DFT results

compound  space group  case  theory  remark  result
vacancy-compensated Sc-doped Pca2₁ Hf₀.₇₅Zr₀.₂₅O₂, Sc on 6.25% of cation sites and vacancies on 1.56% of O sites  -  stress-free, one quasi-random Hf23Zr7Sc2O63 cell, uniform polarization reversal with the polar and spacer layers swapping roles  DFT-PBEsol  the same calculation in r2SCAN+rVV10 missed its lab check; another path to the same state is lower; real films switch at far lower fields  intrinsic coercive field for forward switching, from the steepest slope of the energy path 17.2 MV/cm; E_c (intrinsic, max. path slope, backward) 15.6 MV/cm
wurtzite AlN  P63mc  Mg on Al's site next to interstitial H, charge +1, spin 1/2, about Cs symmetry, nucleus: N with 3 Al at 1.85 to 1.88 Å and 1 Mg at 1.98 Å, 3.29 Å from the atom with the most spin, mean of 2 alike  PBEsol on HSE06 geometries  -  a_iso(¹⁴N) 1.44 MHz; ¹⁴N anisotropic hyperfine constant b (A∥ = a + 2b) 3.28 MHz; ¹⁴N nuclear quadrupole coupling constant 0.54 MHz; local spin population from Voronoi analysis 0.066 electrons